Simulation summary

| crystal | symmetry | system | functional | remark | result |
|---|---|---|---|---|---|
| Cd5OS4 | I-4m2 | (100)-oriented surface, t_film = 4.1 Å | SevenNet-0 (machine-learned potential) | doubtful: the cells may differ in a second way, such as a distortion that only some of them made, so their differences needn't come from the stated change | surface formation energy 0.27 J m-2 |
| sulphotsumoite (Bi3Te2S) | - | Ni_Bi (next to 3 S), 1/18 substitution | rev-vdW-DF2 | doubtful: the moment doesn't fit the electron count, so bands are partly filled on this k-mesh | net spin magnetisation per cell 1.222 μ_B; largest atomic spin magnetic moment 1.072 μ_B |
| 4Hc-TaSe2 | - | I_Se (site 2 of 4), 1/24 substitution | rVV10 | - | substitution energy E_sub -0.04 eV |
| Ni5PdC2 | C2 | - | r2SCAN+rVV10 | doubtful: it includes the strain energy of another functional's geometry | formation energy per atom 0.10 eV/atom |
| Ta2Nb | P-3m1 | (10-10)-oriented surface, t_film = 8.0 Å | DFT-r2SCAN | - | surface formation energy 2.87 J m-2 |
| stannite Cu2HgSiTe4 | I-42m | Re_Hg, 1/5 substitution | optB88-vdW | doubtful | net spin magnetisation per cell 0.496 μ_B; largest atomic spin magnetic moment 0.194 μ_B |
| BiSbV2O8 | Pnc2 | - | DFT-PBEsol | - | formation energy per atom -1.93 eV/atom |
| Ba2CaTaO6 | C2/m | - | r2SCAN-L | - | density of electronic states g(E) within roughly 0.4 eV on either side of the Fermi level 0.883 states/eV per atom |